Crystal & Symmetry & Method & Result \\
\hline
LiAgIn2Te4 & I-4 & r2SCAN with spin-orbit coupling & split-off energy of the valence edge in r2SCAN 0.689 eV; spin splitting at the valence edge in r2SCAN 1 meV; Rashba coefficient of the valence edge in r2SCAN 0.11 eV Å; share of the valence edge's spins on one axis in r2SCAN 50 %; overall share of the valence edge's spins on one axis in r2SCAN 50 % \\
1T-titanium disulphide & P$\bar{3}$m1, trigonal & r2SCAN with spin-orbit coupling & split-off energy of the valence edge in r2SCAN 0.110 eV; spin splitting at the valence edge in r2SCAN 0.000 meV; Rashba coefficient of the valence edge in r2SCAN 0.00 eV Å; spin splitting at the conduction edge in r2SCAN 0.000 meV; Rashba coefficient of the conduction edge in r2SCAN 0.00 eV Å \\
K$_3$TeF & Pm$\bar{3}$m, cubic & r2SCAN with spin-orbit coupling & split-off energy of the valence edge in r2SCAN 0.695 eV; spin splitting at the valence edge in r2SCAN 0.000 meV; Rashba coefficient of the valence edge in r2SCAN 0.00 eV Å; spin splitting at the conduction edge in r2SCAN 0.000 meV; Rashba coefficient of the conduction edge in r2SCAN 0.00 eV Å \\
CuZn$_2$GaTe$_4$ & I$\bar{4}$2m, tetragonal & r2SCAN with spin-orbit coupling & split-off energy of the valence edge in r2SCAN 0.622 eV; spin splitting at the valence edge in r2SCAN 1 meV; Rashba coefficient of the valence edge in r2SCAN 0.07 eV Å; share of the valence edge's spins on one axis in r2SCAN 50 %; overall share of the valence edge's spins on one axis in r2SCAN 50 % \\
copper aluminium ditelluride (CuAlTe$_2$) & I$\bar{4}$2d, tetragonal & r2SCAN with spin-orbit coupling & split-off energy of the valence edge in r2SCAN 0.487 eV; spin splitting at the valence edge in r2SCAN 2 meV; Rashba coefficient of the valence edge in r2SCAN 0.14 eV Å; share of the valence edge's spins on one axis in r2SCAN 50 %; overall share of the valence edge's spins on one axis in r2SCAN 50 % \\
kesterite-type Cu$_2$ZnSiTe$_4$ & - & r2SCAN with spin-orbit coupling & split-off energy of the valence edge in r2SCAN 0.542 eV; spin splitting at the valence edge in r2SCAN 1 meV; Rashba coefficient of the valence edge in r2SCAN 0.11 eV Å; share of the valence edge's spins on one axis in r2SCAN 50 %; overall share of the valence edge's spins on one axis in r2SCAN 50 % \\
Li$_2$BaCdAs$_2$ & P3m1, trigonal & r2SCAN with spin-orbit coupling & split-off energy of the valence edge in r2SCAN 0.274 eV; spin splitting at the valence edge in r2SCAN 18 meV; Rashba coefficient of the valence edge in r2SCAN 0.03 eV Å; spin splitting at the conduction edge in r2SCAN 2 meV; Rashba coefficient of the conduction edge in r2SCAN 0.27 eV Å \\
Ca2CdAs2 & Cmc21 & r2SCAN with spin-orbit coupling & split-off energy of the valence edge in r2SCAN 0.237 eV; spin splitting at the valence edge in r2SCAN 1 meV; Rashba coefficient of the valence edge in r2SCAN 0.12 eV Å; share of the valence edge's spins on one axis in r2SCAN 72 %; spin splitting at the conduction edge in r2SCAN 0.000 meV \\
aluminium antimonide (AlSb) & F$\bar{4}$3m, cubic & r2SCAN with spin-orbit coupling & split-off energy of the valence edge in r2SCAN 0.657 eV; spin splitting at the valence edge in r2SCAN 0.000 meV; spin splitting at the conduction edge in r2SCAN 0.000 meV; valley splitting of the valence edge in r2SCAN 0.000 meV \\
Lu3YTeSe5 & P1 & r2SCAN with spin-orbit coupling & split-off energy of the valence edge in r2SCAN 0.583 eV; spin splitting at the valence edge in r2SCAN 3 meV; Rashba coefficient of the valence edge in r2SCAN 0.17 eV Å; share of the valence edge's spins on one axis in r2SCAN 100 %; overall share of the valence edge's spins on one axis in r2SCAN 99 % \\
Mg$_3$Sn$_2$P$_4$Te & P1, triclinic & r2SCAN with spin-orbit coupling & split-off energy of the valence edge in r2SCAN 0.193 eV; spin splitting at the valence edge in r2SCAN 0.000 meV; Rashba coefficient of the valence edge in r2SCAN 0.05 eV Å; spin splitting at the conduction edge in r2SCAN 2 meV; Rashba coefficient of the conduction edge in r2SCAN 0.18 eV Å \\
Cd$_2$GeSiAs$_4$ & I$\bar{4}$, tetragonal & r2SCAN with spin-orbit coupling & split-off energy of the valence edge in r2SCAN 0.302 eV; spin splitting at the valence edge in r2SCAN 7 meV; Rashba coefficient of the valence edge in r2SCAN 0.33 eV Å; share of the valence edge's spins on one axis in r2SCAN 50 %; spin splitting at the conduction edge in r2SCAN 0.000 meV \\
GaAlP$_2$ & I$\bar{4}$2d, tetragonal & r2SCAN with spin-orbit coupling & split-off energy of the valence edge in r2SCAN 0.068 eV; spin splitting at the valence edge in r2SCAN 0.000 meV; Rashba coefficient of the valence edge in r2SCAN 0.00 eV Å; spin splitting at the conduction edge in r2SCAN 0.000 meV; Rashba coefficient of the conduction edge in r2SCAN 0.04 eV Å \\